Calculated properties

clean Mo(110) vs. methylated amorphous SiO₂ as a proxy for SiOCH, with Si-CH₃ and OH densities of 2.8 and 1.4 nm⁻², initial uptake of MoO2Cl2 after the inhibitor bis(dimethylamino)dimethylsilane (100 Pa; a full layer wherever it stays), precursor supplied at 10 Pa by transition-state theory on rev-vdW-DF2//r2SCAN+rVV10 (no better than guessing on published processes) (remark: this method missed its lab check on sticking probabilities; first steps on ideal surfaces, not a film's selectivity; one patch of a glass that a learned potential made; the slab may have a lower form; this approach missed its lab check on selectivity; uptake on Mo(110) is rough) → base-10 logarithm of the uptake rate on Mo(110) relative to SiOCH at 250 °C 10.8, base-10 logarithm of the uptake rate on Mo(110) relative to SiOCH at 400 °C 9.3, base-10 logarithm of the uptake rate on Mo(110) relative to SiOCH at 550 °C 8.0
CNH_ads → CN_ads + H_ads on silicon-terminated TiSi₂(111) with the C54 structure by RPBE//rev-vdW-DF2 (remark: not checked against measurements; the surface itself rearranges) → reaction energy E_rxn, non-interacting separate adsorbates 0.03 eV
t-phase Hf₀.₅Zr₀.₅O₂ (space group P42/nmc) with 18.8 cation% Ge, zero stress, one Hf₁₃Zr₁₃Ge₆O₆₄ special quasirandom structure (SQS) by DFT-PBEsol (remark: the same calculation in r2SCAN+rVV10 missed its lab check; the tetragonal cell is distorted, and is tetragonal only on average) → orientationally averaged static dielectric constant, clamped cell 29.5, lowest principal static dielectric constant at constant strain 18.0, intermediate principal component of the static permittivity tensor (clamped) 29.2, largest principal static dielectric constant at fixed strain 41.4
wurtzite-structure AlN containing 16.7 at.% zinc and 16.7 at.% germanium relative to total cations, zero stress, one Al₃₂Zn₈Ge₈N₄₈ special quasirandom structure (SQS) by DFT-HSE06 (remark: the same calculation in r2SCAN+rVV10 missed its lab check) → ordinary component of the high-frequency dielectric tensor, E ⊥ c 4.52, ε_zz^∞ (z ∥ c) 4.68